Computed values

orthorhombic Zr₂Sc₄FeAs₂ (Amm2, no. 38) by PBEsol -> density of states within about 0.2 eV of the Fermi energy 1.273 states/eV per atom
TaNbAl6 (Amm2) by HSE06 -> theoretical band gap 0.00 eV
trigonal In₂Al₄N₃As₃ (P3m1, no. 156) by WC (remark: doubtful: it includes the strain energy of another functional's geometry) -> formation energy -0.39 eV/atom
hexagonal ScGa₃C₃ (P6₃/mmc, no. 194) by PBEsol -> ΘD (elastic) 674.5 K
monoclinic Ca₂MoO₅ (C2, no. 5) by PBEsol -> minimum optical phonon frequency ω_min at the Γ point (imaginary modes negative) 156.0 1/cm
YSn2 (Cmcm), +1.2% biaxial strain in the (001) plane by LDA -> theoretical band gap 0.00 eV
C2H8ClNOPb (P-1) by r2SCAN+rVV10 -> cell volume per atom 12.4 Å3/atom
monoclinic KNiSbBr₂Cl₄ (C2, no. 5) by LDA (remark: doubtful: it includes the strain energy of another functional's geometry) -> formation energy -1.25 eV/atom